compound & symmetry & theory & remark & result \\
\hline
PuRhAcO₆ & P312 & HSE06 & - & computed Eg^dir 1.92 eV \\
Sn₃SrTe₄ & P4/mmm & HSE06 & - & computed Eg^dir 0.53 eV; computed band gap in the presence of spin-orbit coupling 0.27 eV; computed Eg^dir (with SOC) 0.27 eV \\
BaAgInP2 & C2/m & HSE06 & - & computed Eg^dir 0.83 eV; computed band gap in the presence of spin-orbit coupling 0.65 eV \\
HgCa₄Br₈ & C2/m & HSE06 & - & computed Eg^dir 4.45 eV; computed band gap in the presence of spin-orbit coupling 4.31 eV; computed Eg^dir (with SOC) 4.43 eV \\
PuLiNaBr₆ & P3̄1c & HSE06 & - & computed Eg^dir 1.98 eV \\
CsRb2K2P4 & C2/m & HSE06 & - & computed Eg^dir 0.93 eV \\
CoCeCl₆ & P1̄ & r2SCAN+U+rVV10 & - & computed Eg^dir 1.36 eV \\
Mn₄Sm₈Ba₅O₂₁ & I4/m & HSE06 & 4f levels left out & computed Eg^dir 3.17 eV \\